Formula; Symmetry; Functional; ΔH_f [eV atom⁻¹]
LaSBr; P21/c; PBE; -2.16
ScRu3C; Pm-3m; r²SCAN; -0.30
HoRu2Si2; I4/mmm; r²SCAN; -0.97
LiGe2N3; Cc; r²SCAN; -0.41
neodymium pyrogermanate; C2/m; r²SCAN; -2.73
brannerite-type cadmium metavanadate; C2/m; r2SCAN+U; -2.18
Ti3Mn3H; Fd-3m; r²SCAN; -0.18
BaLuNbO5; Amm2; HSE06; -3.06
CeTa3PtB4; Imm2; PBE; -0.73
ilmenite-type MgSnO3; R-3; r2SCAN+rVV10; -2.38
SrPt3Al2; P6/mmm; r²SCAN; -1.11
Rb2Nb3Re3Te6; P-6; r²SCAN; -0.60
VCrH2; C2/m; r²SCAN; -0.11
NaVMoCl6; P312; PBE; -1.25
CsCl-type cesium auride; -; PBE0; -0.28
KRhF4; Cmcm; r²SCAN; -2.24